Calculations on the (110) CsSnTl3 surface (space group Cmcm, #63) with DFT-r2SCAN (remark: on (110), C next to Cs and Tl, H to Cs, Sn and Tl) yield a ΔE‡_diss(CH4*, r²SCAN) of 2.41 eV, a kinetic barrier to dissociative adsorption of CH4 gas with the r2SCAN meta-GGA of 2.329 eV, a final-state energy for CH4 dissociation onto adjacent sites (r2SCAN) of 1.65 eV and a transition-state energy ETS for dissociative adsorption of CH4 (r²SCAN) of 2.33 eV.

With DFT-r2SCAN, we obtain for the (100) Ni4SmSn2 surface (space group I4/mcm, #140) (remark: on (100), C next to Sm, H to Ni and Sm) a ΔE‡_diss(CH4*, r²SCAN) of 0.88 eV, a kinetic barrier to dissociative adsorption of CH4 gas with the r2SCAN meta-GGA of 0.662 eV and a transition-state energy ETS for dissociative adsorption of CH4 (r²SCAN) of 0.66 eV.

With DFT-r2SCAN, we obtain for the (0001) Ba5Ga5Sn surface (space group P-6m2, #187) (remark: on the first side of (0001), C next to Ba, H to Ba and Sn) a ΔE‡_diss(CH4*, r²SCAN) of 1.12 eV, a kinetic barrier to dissociative adsorption of CH4 gas with the r2SCAN meta-GGA of 0.996 eV, a final-state energy for CH4 dissociation onto adjacent sites (r2SCAN) of 0.30 eV and a transition-state energy ETS for dissociative adsorption of CH4 (r²SCAN) of 1.00 eV.

With DFT-r2SCAN, we obtain for the (100) Cu11Sr surface (space group I41/amd, #141) (remark: on the Cu side of (100), next to Cu) a ΔE‡_diss(CH4*, r²SCAN) of 1.22 eV, a kinetic barrier to dissociative adsorption of CH4 gas with the r2SCAN meta-GGA of 1.121 eV, a final-state energy for CH4 dissociation onto adjacent sites (r2SCAN) of 0.58 eV and a transition-state energy ETS for dissociative adsorption of CH4 (r²SCAN) of 1.12 eV.

With DFT-r2SCAN, we obtain for the (100) Al2Na7Sb5 surface (space group P21/m, #11) (remark: on (100), C next to Na, H to Na and Sb) a ΔE‡_diss(CH4*, r²SCAN) of 1.61 eV, a kinetic barrier to dissociative adsorption of CH4 gas with the r2SCAN meta-GGA of 1.507 eV and a transition-state energy ETS for dissociative adsorption of CH4 (r²SCAN) of 1.51 eV.

Calculations on the (001) surface of NaRuAs (space group P4/nmm) with DFT-r2SCAN (remark: on (001), C next to Na, H to Na and Ru) yield a ΔE‡_diss(CH4*, r²SCAN) of 2.27 eV, a kinetic barrier to dissociative adsorption of CH4 gas with the r2SCAN meta-GGA of 2.178 eV, a final-state energy for CH4 dissociation onto adjacent sites (r2SCAN) of 2.16 eV and a transition-state energy ETS for dissociative adsorption of CH4 (r²SCAN) of 2.18 eV.

With DFT-r2SCAN, we obtain for the (0001) AuDy2Zn16 surface (space group R3m, #160) (remark: on the DyZn3 side of (0001), C next to Dy, H to Dy and Zn) a ΔE‡_diss(CH4*, r²SCAN) of 1.35 eV, a kinetic barrier to dissociative adsorption of CH4 gas with the r2SCAN meta-GGA of 1.131 eV and a transition-state energy ETS for dissociative adsorption of CH4 (r²SCAN) of 1.13 eV.

With DFT-r2SCAN, we obtain for the (114) Be4SeTe3 surface (space group P-4m2, #115) (remark: on (114), C next to Be, H to Be and Te) a ΔE‡_diss(CH4*, r²SCAN) of 1.59 eV, a kinetic barrier to dissociative adsorption of CH4 gas with the r2SCAN meta-GGA of 1.518 eV and a transition-state energy ETS for dissociative adsorption of CH4 (r²SCAN) of 1.52 eV.

Calculations on the (100) Bi5Ga2O12 surface (space group C2/m, #12) with DFT-r2SCAN (remark: on (100), nearest to O) yield a ΔE‡_diss(CH4*, r²SCAN) of 1.42 eV, a kinetic barrier to dissociative adsorption of CH4 gas with the r2SCAN meta-GGA of 1.295 eV and a transition-state energy ETS for dissociative adsorption of CH4 (r²SCAN) of 1.30 eV.

With DFT-r2SCAN, we obtain for the (110) Ge2NiSr surface (space group Cmcm, #63) (remark: on (110), C next to Sr, H to Ge and Sr) a ΔE‡_diss(CH4*, r²SCAN) of 1.23 eV, a kinetic barrier to dissociative adsorption of CH4 gas with the r2SCAN meta-GGA of 1.062 eV, a final-state energy for CH4 dissociation onto adjacent sites (r2SCAN) of 0.80 eV and a transition-state energy ETS for dissociative adsorption of CH4 (r²SCAN) of 1.06 eV.

Calculations on the (211) Cr3Si-type Nb3Sb surface with DFT-r2SCAN (remark: on (211), next to Nb) yield a ΔE‡_diss(CH4*, r²SCAN) of 0.60 eV, a kinetic barrier to dissociative adsorption of CH4 gas with the r2SCAN meta-GGA of 0.292 eV, a final-state energy for CH4 dissociation onto adjacent sites (r2SCAN) of -0.96 eV and a transition-state energy ETS for dissociative adsorption of CH4 (r²SCAN) of 0.29 eV.

With DFT-r2SCAN, we obtain for the (111) AlTaZn2 surface (space group P4/mmm, #123) (remark: on (111), next to Ta) a ΔE‡_diss(CH4*, r²SCAN) of 0.70 eV, a kinetic barrier to dissociative adsorption of CH4 gas with the r2SCAN meta-GGA of 0.58 eV and a transition-state energy ETS for dissociative adsorption of CH4 (r²SCAN) of 0.58 eV.